First-principles data

With rev-vdW-DF2, we obtain for an ordered monolayer of C6H6O (R-OH → RO* + ½ H2, R = phenyl) on pristine NiAl(110) (molecular coverage 4.33 nm⁻², 2 per periodic cell) (remark: not checked against measurements) a SAM formation energy per molecule vs the unfunctionalized surface and gas-phase precursor (negative if exothermic) of -1.19 eV, an area-normalized reaction energy with respect to the uncoated substrate and the vapor (negative values favorable) of -5.1 eV/nm² and a bare-substrate work function of 4.92 eV.
Calculations on an ordered monolayer of C6H6O (R-OH → RO* + ½ H2, R = phenyl) on pristine Al(111) (molecular coverage 4.84 nm⁻², 2 per periodic cell) with optB88-vdW on rev-vdW-DF2 geometries (remark: not checked against measurements; a thicker slab binds a little more weakly) yield a SAM formation energy per molecule vs the unfunctionalized surface and gas-phase precursor (negative if exothermic) of -1.69 eV.
Calculations on an ordered monolayer of C6H6O (R-OH → RO* + H*, R = phenyl, H* on a surface anion) on bare AlN(10-10) (4.32 molecules per nm², 2 per cell) with r2SCAN+rVV10 on rev-vdW-DF2 geometries (remark: not checked against measurements) yield a SAM formation energy per molecule vs the unfunctionalized surface and gas-phase precursor (negative if exothermic) of -3.76 eV.
With optB88-vdW on rev-vdW-DF2 geometries, we obtain for an ordered monolayer of the thiol C12H23F3S (R-SH → RS* + H*, R = 12,12,12-trifluorododecyl, H* on a surface anion) on pristine GaN(10-10) (molecular coverage 3.04 nm⁻², 1 per periodic cell) (remark: not checked against measurements) a SAM formation energy per molecule vs the unfunctionalized surface and gas-phase precursor (negative if exothermic) of -4.19 eV.
Calculations on an ordered monolayer of the thiol C2H6S (R-SH → RS* + ½ H2, R = ethyl) on pristine RuAl(110) (molecular coverage 5.32 nm⁻², 2 per periodic cell) with r2SCAN+rVV10 on rev-vdW-DF2 geometries (remark: not checked against measurements; r2SCAN+rVV10's magnetism here may be an artefact) yield a SAM formation energy per molecule vs the unfunctionalized surface and gas-phase precursor (negative if exothermic) of -2.21 eV and a bare-substrate work function of 4.81 eV.
Calculations on an ordered monolayer of the thiol C12H26S (R-SH → RS* + ½ H2, R = dodecyl) on pristine Pd(111) (molecular coverage 5.09 nm⁻², 1 per periodic cell) with r2SCAN+rVV10 on rev-vdW-DF2 geometries (remark: not checked against measurements; r2SCAN+rVV10's magnetism here may be an artefact) yield a SAM formation energy per molecule vs the unfunctionalized surface and gas-phase precursor (negative if exothermic) of -2.48 eV and a bare-substrate work function of 5.34 eV.
Calculations on an ordered monolayer of the amine C18H39N (R-NH2 → RNH2*, R = octadecyl) on adsorbate-free β-phase Ga2O3(010) (molecular coverage 1.46 nm⁻², 1 per periodic cell) with r2SCAN+rVV10 on rev-vdW-DF2 geometries (remark: not checked against measurements; the uncoated surface has a lower, rebuilt form) yield a SAM formation energy per molecule vs the unfunctionalized surface and gas-phase precursor (negative if exothermic) of -3.52 eV.
With BEEF-vdW on rev-vdW-DF2 geometries, we obtain for an ordered monolayer of the carboxylic acid C3H6O2 (R-COOH → RCOO* + ½ H2, R = ethyl) on pristine Au(111) (molecular coverage 5.49 nm⁻², 2 per periodic cell) (remark: not checked against measurements; without the herringbone reconstruction) a SAM formation energy per molecule vs the unfunctionalized surface and gas-phase precursor (negative if exothermic) of 0.48 eV and a bare-substrate work function of 5.37 eV.
Calculations on an ordered monolayer of the carboxylic acid C3H6O2 (R-COOH → RCOO* + H*, R = ethyl, H* on a surface anion) on clean rutile TiO2(110) (molecular coverage 5.23 nm⁻², 2 per periodic cell) with optB88-vdW on rev-vdW-DF2 geometries (remark: not checked against measurements; sensitive to the slab's thickness; not every molecule is bonded to the surface; protons moved, so the layer isn't quite the equation's product) yield a SAM formation energy per molecule vs the unfunctionalized surface and gas-phase precursor (negative if exothermic) of -1.63 eV.
Calculations on an ordered monolayer of the thiol C11H25NS (R-SH → RS* + ½ H2, R = 11-aminoundecyl) on pristine Ta(110) (molecular coverage 4.35 nm⁻², 1 per periodic cell) with optB88-vdW on rev-vdW-DF2 geometries (remark: not checked against measurements) yield a SAM formation energy per molecule vs the unfunctionalized surface and gas-phase precursor (negative if exothermic) of -3.99 eV.
Calculations on an ordered monolayer of the aminosilane C22H49NSi (O-H* + R-SiMe2(NMe2) → O-SiMe2R* + HNMe2, R = octadecyl) on hydroxylated wurtzite ZnO(0001), with 5.6 bridging OH per nm² (molecular coverage 2.77 nm⁻², 1 per periodic cell) with r2SCAN+rVV10 on rev-vdW-DF2 geometries (remark: not checked against measurements; the polar slab has an unscreened field) yield a SAM formation energy per molecule vs the unfunctionalized surface and gas-phase precursor (negative if exothermic) of -2.28 eV.
With optB88-vdW on rev-vdW-DF2 geometries, we obtain for an ordered monolayer of the phosphonic acid C11H25O4P (R-PO(OH)2 → RPO3H* + ½ H2, R = 11-hydroxyundecyl) on pristine Pt(111) (molecular coverage 4.28 nm⁻², 2 per periodic cell) (remark: not checked against measurements) a SAM formation energy per molecule vs the unfunctionalized surface and gas-phase precursor (negative if exothermic) of -2.23 eV.
With BEEF-vdW on rev-vdW-DF2 geometries, we obtain for an ordered monolayer of the phosphonic acid C12H27O3P (R-PO(OH)2 → RPO3H* + H*, R = dodecyl, H* on a surface anion) on clean rutile SnO2(110) (molecular coverage 4.66 nm⁻², 2 per periodic cell) (remark: not checked against measurements; sensitive to the slab's thickness; not every molecule is bonded to the surface) a SAM formation energy per molecule vs the unfunctionalized surface and gas-phase precursor (negative if exothermic) of -2.68 eV.
With BEEF-vdW on rev-vdW-DF2 geometries, we obtain for an ordered monolayer of the carboxylic acid C7H6O2 (R-COOH → RCOO* + H*, R = phenyl, H* on a surface anion) on uncoated hexagonal La2O3 (0001) (molecular coverage 2.99 nm⁻², 2 per periodic cell) (remark: not checked against measurements; includes a rearrangement of the surface) a SAM formation energy per molecule vs the unfunctionalized surface and gas-phase precursor (negative if exothermic) of -1.90 eV.
Calculations on an ordered monolayer of the sulfonic acid C18H38O3S (R-SO3H → RSO3* + ½ H2, R = octadecyl) on bare Ir(111) (5.24 molecules per nm², 1 per cell) with rev-vdW-DF2 (remark: not checked against measurements; a thicker slab probably binds a little more strongly) yield a SAM formation energy per molecule vs the unfunctionalized surface and gas-phase precursor (negative if exothermic) of -2.15 eV and an area-normalized reaction energy with respect to the uncoated substrate and the vapor (negative values favorable) of -11.3 eV/nm².
With BEEF-vdW on rev-vdW-DF2 geometries, we obtain for an ordered monolayer of the carboxylic acid C12H25NO2 (R-COOH → RCOO* + ½ H2, R = 11-aminoundecyl) on pristine Ru(0001) (molecular coverage 5.29 nm⁻², 1 per periodic cell) (remark: not checked against measurements) a SAM formation energy per molecule vs the unfunctionalized surface and gas-phase precursor (negative if exothermic) of -1.88 eV and a bare-substrate work function of 5.23 eV.
With rev-vdW-DF2, we obtain for an ordered monolayer of the phosphonic acid C10H6F17O3P (R-PO(OH)2 → RPO3H* + ½ H2, R = 1H,1H,2H,2H-perfluorodecyl) on pristine Cu(110) (molecular coverage 3.19 nm⁻², 2 per periodic cell) (remark: not checked against measurements; a thicker slab binds a little more weakly) a SAM formation energy per molecule vs the unfunctionalized surface and gas-phase precursor (negative if exothermic) of -2.54 eV and an area-normalized reaction energy with respect to the uncoated substrate and the vapor (negative values favorable) of -8.1 eV/nm².
With optB88-vdW on rev-vdW-DF2 geometries, we obtain for an ordered monolayer of the phosphonic acid C7H9O3P (R-PO(OH)2 → RPO3H* + ½ H2, R = benzyl) on pristine Ni(111) (molecular coverage 4.81 nm⁻², 2 per periodic cell) (remark: not checked against measurements) a SAM formation energy per molecule vs the unfunctionalized surface and gas-phase precursor (negative if exothermic) of -2.06 eV.